KCuH2 (C2/m, monoclinic); HSE06 hybrid DFT; volume per atom 16.1 Å^3/atom